{"formula": "Rh_1 on clean InAs(110)", "xc": "HSE06+D3(BJ)//r2SCAN+rVV10", "remark": "the same calculation in r2SCAN+rVV10 missed its lab check on metal adatoms; the adatom is metastable, as it's lower once it enters or rearranges the surface; it lies within the top layers, so is no ordinary adatom", "energy of adsorption from the free atom (negative for stable adsorption) [eV]": -3.755}
{"formula": "zinc-blende SiGe", "case": "silicon interstitial (Si_{i}), alloy with ordered site occupancy, spin-only moment 0 μ_B at charge state +2, 1 μ_B at charge state +1", "xc": "HSE06", "remark": "it has rearranged away from the named sites; one charge is never the lowest (negative U); such energies were too low in their lab check", "vertical photoluminescence energy for electron capture at charge +2 [eV]": 0.27, "E_abs for hole photoemission to the valence band from q = +2 (vertical) [eV]": 0.82}
{"formula": "bare W(110)", "case": "reaction Hf(NMe2)4 → C8H23HfN4* + H* (by C-H scission; Hf(NMe2)4 = tetrakis(dimethylamido)hafnium) at a full inhibitor layer of 1,3-diisopropylimidazol-2-ylidene (bound by IiPr → C9H15N2* + ½ H2; 1.3 per nm²), 1.48 nm² cell, gas at 10 Pa", "xc": "transition-state theory on r2SCAN+rVV10", "remark": "not checked against measurements; assumes that the H is carried off; with estimated vibrations", "lg(r_net / s⁻¹) per site, competing pathways excluded, T = 150 °C": 0.0, "lg(r_net / s⁻¹) per site, competing pathways excluded, T = 250 °C": -1.3, "lg(r_net / s⁻¹) per site, competing pathways excluded, T = 350 °C": -2.1}
{"formula": "non-crystalline In–Ga–Zn oxide with [In]:[Ga]:[Zn] = 2:1:2", "case": "O atom (neighbours In at 2.05 Å (which has 5 O), In at 2.08 Å (5 O), In at 2.15 Å (6 O)), sample 3, generated by quenching, no defect introduced, smeared by 1 eV, energy axis anchored to the peak position measured for ZnO", "xc": "LAK with a full core hole on r2SCAN geometries", "remark": "such values missed their lab check; a learned potential made the glass", "O K-edge XANES onset energy at σ = 0.25 Mb [eV]": 531.03, "normalized first moment of the O K-edge XAS spectrum over 528–548 eV [eV]": 538.07, "energy position of peak 1 of 3 in the O K-edge X-ray absorption near-edge structure [eV]": 533.2, "E_peak (O K-edge XAS, 2nd of 3 peaks) [eV]": 537.3, "energy of the 3rd of 3 absorption maxima at the oxygen K edge [eV]": 541.4}
{"formula": "clean Pt(111)", "case": "reaction Hf(OtBu)4 → Hf(OtBu)3* + OtBu* (Hf(OtBu)4 = tetrakis(tert-butoxo)hafnium), simulation cell cross-section 1.67 nm²", "xc": "RPBE//r2SCAN+rVV10", "remark": "not checked against measurements; its electronic state is in doubt", "ΔE_rxn (separated reactants → adsorbed products) [eV]": 1.80}
{"formula": "layered hexagonal (held flat) AlN with Mg on 8.33% of the cation sites and Si on 8.33% of the cation sites", "case": "stress-free, one quasi-random Al40Mg4Si4N48 cell", "xc": "HSE06 on r2SCAN+rVV10 geometries", "remark": "not checked against measurements", "E_VBM − E_VBM(wurtzite), aligned at the anions [eV]": 0.79, "CBM offset from the wurtzite phase with alignment at the anions [eV]": 0.29}
{"formula": "non-crystalline Al2O3 with an adsorbate-free surface", "case": "reaction SiMe3(NMe2) → SiMe3* + NMe2* (dissociative adsorption), slab area 1.11 nm² per cell", "xc": "r2SCAN+rVV10", "remark": "one patch of a glass that a learned potential made", "ZPE(TS) − ZPE(adsorbed reactants) [eV]": -0.02, "ZPE contribution to the barrier height measured from the separated reactants [eV]": -0.01, "zero-point energy correction to the adsorption energy before reaction [eV]": 0.01, "zero-point correction to the reaction energy (from the separated reactants to the product) [eV]": 0.01}
{"formula": "B3-type AlN with Dy at 4.17% cation-site occupancy", "case": "0 GPa, Al46Dy2N48 quasirandom supercell, single configuration", "xc": "r2SCAN+rVV10", "average Bader charge per Al atom [e]": 2.49, "average Bader charge per Dy atom [e]": 1.85, "average Bader charge per N atom [e]": -2.46}
{"formula": "etch reaction of SiH(SiH3)2-SiH3 with HF + HCl (silicon cluster model, Si-Si bond breaking, aqueous)", "case": "3 additional explicit water molecules, 1 M preassociated etchant, direct pathway without adduct formation", "xc": "ωB97M-V/SMD//B3LYP-D4", "remark": "this method missed its lab check; the change with temperature is unreliable", "Gibbs free energy of activation ΔG‡ at 80 °C for the greatest climb from the reactants or any previously reached minimum [kJ/mol]": 138.0, "per-bond log10 TST rate (rate in s⁻¹) for 1 M preassociated etchant at T = 80 °C": -7.5}
{"formula": "gaseous MoOCl(NEt2)", "case": "name: chloro(diethylamido)oxomolybdenum", "xc": "binary-encounter-Bethe (BEB) theory on Hartree-Fock orbitals with an ωB97M-V threshold", "remark": "not checked against measurements; its ionization threshold is unsure; Hartree-Fock's electronic state may differ from DFT's; a ground state's spin is unsure", "total ionisation cross section σ_ion for 50 eV electrons [Å²]": 19.0, "total ionisation cross section σ_ion for 70 eV electrons [Å²]": 20.5, "total ionisation cross section σ_ion for 100 eV electrons [Å²]": 20.2, "total ionisation cross section σ_ion for 200 eV electrons [Å²]": 16.4, "total ionisation cross section σ_ion for 500 eV electrons [Å²]": 9.76, "total ionisation cross section σ_ion for 1000 eV electrons [Å²]": 5.95}
{"formula": "dehydrated amorphous SiO2 with strained, exposed Si sites and 1.4 free OH/nm²", "case": "C atom (bonded to 3 H and Al; C-Al 1.95 Å) of intact adsorbed AlMe2(OiPr), adsorbed at an areal density of 0.69/nm²", "xc": "HSE06 ΔSCF on r2SCAN+rVV10 geometries", "remark": "not checked against measurements; one small patch, and a learned potential made the glass; the surface is metastable, as it has a lower form; at best metastable, as a reacted form is lower", "C 1s CLS (reference: C bonded to 3 H and Al in AlMe2(OiPr) gas) [eV]": -0.03}
{"formula": "β-Si3N4(0001) surface with 6.0 NH2/nm² and 6.0 NH/nm²", "case": "reaction N-Hf(NH2)2(NMe2)* + NH3 → N-Hf(NH2)3* + HNMe2 (co-reactant's ligand exchange; following N-H* + Hf(NMe2)4 → N-Hf(NMe2)3* + HNMe2 and then N-Hf(NMe2)3* + NH3 → N-Hf(NH2)(NMe2)2* + HNMe2 and then N-Hf(NH2)(NMe2)2* + NH3 → N-Hf(NH2)2(NMe2)* + HNMe2; the grafted Hf is bonded to one N, one NH and one NH2 of the surface), periodic surface cell, 1.50 nm²", "xc": "rev-vdW-DF2//r2SCAN+rVV10", "remark": "not checked against measurements", "E_ads before reaction (negative = bound) [eV]": -0.69, "reaction energy with both reactants and products at infinite separation [eV]": 0.22, "reaction energy from separated reactants to separated products, best site found [eV]": 0.14, "energy of reaction from isolated reactants to adsorbed products, before any product desorbs [eV]": -0.39, "product desorption energy [eV]": 0.61}